Calculated properties

Task: estimate the r²SCAN result for monoclinic Al2BaSi2O8 (P21/c).
Answer: highest polar longitudinal optical phonon frequency 1129 cm-1

Q: What does r²SCAN give for CaGe(SO4)3 (R3c)?
A: The highest polar longitudinal optical phonon frequency is 1354 cm-1.

Task: estimate the r²SCAN and r²SCAN+rVV10 result for monoclinic SbAsP2 (Cm).
Answer: highest polar longitudinal optical phonon frequency 437 cm-1

Q: What does r²SCAN give for rhombohedral AlScCO (R-3m)?
A: The highest polar longitudinal optical phonon frequency is 785 cm-1.

Q: What does r²SCAN and HSE06 give for monoclinic GdB3O6 (C2/c)?
A: The highest polar longitudinal optical phonon frequency is 1580 cm-1.

Task: estimate the r²SCAN+U and HSE06 result for BaSr3Mn4O12 (P-6m2).
Answer: highest polar longitudinal optical phonon frequency 798 cm-1

Task: estimate the r²SCAN and HSE06 result for CuVO3F (P-1).
Answer: highest polar longitudinal optical phonon frequency 1047 cm-1

Task: estimate the r²SCAN result for trigonal Zn2CaAs2 (P-3m1).
Answer: highest polar longitudinal optical phonon frequency 249 cm-1

Task: estimate the r²SCAN result for AgBiIn4S8 (R3m).
Answer: highest polar longitudinal optical phonon frequency 342 cm-1

Task: estimate the r²SCAN+U and HSE06 result for monoclinic WLaBa2O6 (C2/m).
Answer: highest polar longitudinal optical phonon frequency 709 cm-1

Q: What does r²SCAN+rVV10 and HSE06 give for monoclinic MnY4Se7 (Cm)?
A: The highest polar longitudinal optical phonon frequency is 253 cm-1.

Task: estimate the r²SCAN result for tetragonal NbN (I41md).
Answer: highest polar longitudinal optical phonon frequency 564 cm-1

Task: estimate the r²SCAN+rVV10 and HSE06 result for hexagonal NpBr3 (P63/m).
Answer: highest polar longitudinal optical phonon frequency 164 cm-1

Task: estimate the r²SCAN result for rhombohedral BaSb2B2O7 (R32).
Answer: highest polar longitudinal optical phonon frequency 1048 cm-1

Task: estimate the r²SCAN result for hexagonal WSi2 (P6222).
Answer: highest polar longitudinal optical phonon frequency 438 cm-1

Q: What does r²SCAN and r²SCAN+rVV10 give for triclinic NbTeS4 (P-1)?
A: The highest polar longitudinal optical phonon frequency is 543 cm-1.